Computed values

r2SCAN+rVV10 with HSE06 band edges predicts that Pt$_{i}$ in zincblende InAs (Δμ$_i$ = 0 for all elements, relative to the elemental phases) (remark: a lower state may be missing; not checked against measurements) has an E$_{form}$ (E$_F$ at midgap) of 1.39 eV and a favoured charge state with the Fermi energy at the middle of the band gap of 1 e. DD-PBE0 on HSE06 geometries gives Cr$_{Si}$ in 4H-SiC (4H polytype, charge 0, spin 1, on the quasi-cubic site of Si, about C3v symmetry, nucleus: Si with 4 C at 1.88 to 1.89 Å, 5.07 Å from the atom with the most spin) a ∫(ρ↑ − ρ↓) dV over the atom's Voronoi cell of 0.000 electrons. RPBE on r2SCAN geometries gives Si diffusion via vacancies in Ta$_2$C (space group P$\bar{3}$m1) (on the Ta sublattice, in a pair with one Ta vacancy) (remark: the same calculation in r2SCAN missed its lab check) an E$_a$ for diffusion at constant c$_v$ of 2.51 eV. GGA-PBEsol predicts that O on N's site in a stack of monoclinic HfO$_2$(001) between TaN(001) electrodes (interface 1, electrode-side interfacial plane, coordination 5 Ta, 7.5×10^13 cm^-2) (remark: one site in one model; not checked against measurements) has an E^f at E$_F$ of the metal electrode, vs. O$_2$ and N$_2$ molecules of -1.25 eV. harmonic transition-state theory on r2SCAN+rVV10//rev-vdW-DF2 predicts that the elementary step Al(N(CH$_3$)$_2$)I2* → Al(N(CH$_3$)$_2$)I* + I* over γ-TiAl(110) with Al termination (remark: the same calculation in rev-vdW-DF2 missed its lab check on barriers; the slab's lower magnetic state isn't used) has a log10(k$_f$/s⁻¹) at 200 °C of 11.7, a log10(k$_f$/s⁻¹) at 300 °C of 11.9, a log10(k$_f$/s⁻¹) at 400 °C of 11.9, a base-10 logarithm of the per-site reverse rate constant in s⁻¹ at 300 °C and unit coverages of 11.3 and a log10 of the reactive sticking probability at 300 °C of 0.0. B2GP-PLYP-D3(BJ)//ωB97X-D3(BJ) predicts that gaseous AlMe3(OMe2) (name: (dimethyl ether)trimethylaluminium) (remark: not checked against measurements) has a vertical ionization energy of 8.88 eV, an ionization energy (adiabatic) of 7.76 eV, an adiabatic EA (anion relaxes to weakly associated fragments) of 0.64 eV and an anion VDE (anion is a weakly bound complex of fragments) of 4.13 eV. harmonic transition-state theory on RPBE//rev-vdW-DF2 predicts that the reaction RuF* → Ru* + F* on Ru(0001) precovered with 7.9 SiF per nm² (1.02 nm² cell) (remark: the layer has a lower arrangement that the search missed; the barrier may be too high, as the path starts above the reactants' lowest state; counts from the reactant's rearranged layer; the top may be too high, as its layer is in a higher form than the reactant's; the search may have missed a lower arrangement of the layer; a lower path, on which other bonds change too, may exist) has a base-10 logarithm of the per-site reverse rate constant in s⁻¹ at 300 °C and unit coverages of -4.3. ωB97M-V//ωB97X-D3(BJ) gives the gas-phase ion-pair formation e⁻ + InMe2(OSiMe3) → InMe(OSiMe3)⁺ + CH3⁻ + e⁻ (remark: not checked against measurements) a thermochemical onset at 0 K of 9.02 eV.